Computed values

Q: What does HSE06 (relaxed in HSE06) give for one Cl atom replacing one O atom in a-InGaZnO4 at a reduced density of 4.75 g/cm³ (remark: a learned potential made the glass; not checked against measurements; some of its traps are shallow in r2SCAN, and may ionise in a larger cell)?
A: The standard deviation among sites of the thermodynamic charge transition level (+1/-1) is 0.21 eV.

Task: estimate the RPBE//rev-vdW-DF2 result for the reaction Ru(cod)(CO)3* → Ru(cod)(CO)2* + CO* on Ru(0001) (cod: 1,5-cyclooctadiene) (remark: a ligand is bound by another atom than usual; the saddle is mainly another motion than the bond's breaking; the top lies below the separated reactants or products).
Answer: intrinsic activation energy of the surface step, from the adsorbed reactant -0.11 eV

Q: What does r²SCAN+rVV10 give for polar orthorhombic (Pca21) ZrO2 with Al on 6.25% of the cation sites and Ta on 6.25% of the cation sites (zero stress, single Zr28Al2Ta2O64 SQS cell, homogeneous polarization switching with polar and spacer layers interchanged)?
A: The mean anion displacement between the two polarization states, relative to the cations is 0.495 Å and the path-averaged dynamical charge of the anion is -1.97 e.

Q: What does r²SCAN+rVV10 give for Si3H8 on the bare copper (111) surface (coverage 1.14 × 10¹⁴ cm⁻², molecular state) (remark: partly dissociated, with a bond stretched by over 18%)?
A: The shortest adsorbate–surface Si–Cu distance is 2.28 Å, the shortest adsorbate–surface H–Cu distance is 1.66 Å, the largest Si-Si bond length change, adsorbed minus free molecule is 0.476 Å and the largest change in Si–H bond distance upon adsorption is 0.154 Å.

Task: estimate the ωB97M-V//ωB97X-D3(BJ) result for dissociative electron attachment to gas-phase CF3CH=CF2 forming CF2CHCF2⁻ + F (parent molecule: 1,1,3,3,3-pentafluoropropene) (remark: not checked against measurements).
Answer: E_th (thermochemical, 0 K) 4.06 eV

Q: What does r²SCAN+rVV10 give for an isolated slab with 6 metal-atom layers built from bulk ferroelectric Pca21 Hf0.5Zr0.5O2 in the (101) orientation (polarization along c, alternating Hf and Zr planes, 1 F⁻ adsorbed on the positive surface and as many O replaced by F on the negative surface per 37 Å² cell) (remark: not checked against measurements)?
A: The interplanar spacing of cation planes 1 and 2, indexed from the surface the polarization points toward is 1.637 Å, the interplanar spacing of cation planes 2 and 3, indexed from the surface the polarization points toward is 1.898 Å, the interplanar spacing of cation planes 3 and 4, indexed from the surface the polarization points toward is 1.737 Å, the interplanar spacing of cation planes 4 and 5, indexed from the surface the polarization points toward is 1.947 Å and the interplanar spacing of cation planes 5 and 6, indexed from the surface the polarization points toward is 1.635 Å.

Task: estimate the LAK + Boltzmann transport with a constant relaxation time result for V3B2 (P4/mbm) (r2SCAN structure) (remark: the same calculation in r2SCAN missed its lab check on Hall coefficients for a constant mean free path).
Answer: ordinary R_H at 295 K (H ∥ a, low-field limit, negative if electron-like) 1.81 ×10⁻¹⁰ m³/C, ordinary weak-field Hall coefficient at 295 K with the field along the c axis (negative for electron-like carriers) 3.81 ×10⁻¹⁰ m³/C and directionally averaged low-field Hall coefficient R_0 at T = 295 K 2.47 ×10⁻¹⁰ m³/C

Task: estimate the RPBE//rev-vdW-DF2 result for Si3H8 adsorbed on the (110) facet of tetragonal-phase MoSi2 terminated by molybdenum and silicon (remark: the same calculation in rev-vdW-DF2 missed its lab check; an adsorbate has partly split).
Answer: adsorption energy (negative values indicate binding) -1.81 eV and formation energy (reference species: SiH4(g), H2(g)) -1.60 eV

Task: estimate the rev-vdW-DF2//r²SCAN+rVV10 result for TiN(111), with a full layer of O in the places of the next N, after adsorbing 9.7 Cl per nm² (A = 0.93 nm² per surface cell) (remark: a rebuilt layer, which a real surface needn't reach).
Answer: Φ 6.04 eV and change in surface work function compared with the surface before modification 0.24 eV

Task: estimate the ωB97M-V//ωB97X-D3(BJ) result for gaseous RuOBr3⁺ (triplet, cation of: tribromooxoruthenium) (remark: the singlet is spin-contaminated, so the true gap is probably about twice this).
Answer: singlet–triplet electronic energy gap (E_S − E_T) 0.20 eV

Q: What does scalar-relativistic ωB97M-V give for an isolated pair of neutral N and Mo atoms (lowest electronic state found, head-on collision, by centre-of-mass energy) (remark: not checked against measurements)?
A: The turning-point distance for a collision energy of 1000 eV is 0.4194 Å and the turning-point distance for a collision energy of 3000 eV is 0.2721 Å.

Q: What does transition-state theory on ωB97M-V//r²SCAN+rVV10 give for bis(diethylamino)silane adsorbed on a full inhibitor layer of (dimethylamino)trimethylsilane (bound by SiMe3(NMe2) + H* → SiC3H9* + C2H7N; 0.7 per nm²) on methylated a-SiO2 representing SiOCH, with surface densities of 2.8 nm⁻² for Si-CH3 and 1.4 nm⁻² for OH (slab cell with a surface area of 1.45 nm²) (remark: not checked against measurements; one patch of a glass that a learned potential made; the slab may have a lower form; with estimated vibrations)?
A: The E_a(molecular desorption, 250 °C) in the Arrhenius rate law is 0.75 eV, the log10[k_des,mol (s⁻¹)] at 150 °C is 9.9, the log10[k_des,mol (s⁻¹)] at 250 °C is 11.7 and the log10[k_des,mol (s⁻¹)] at 350 °C is 12.8.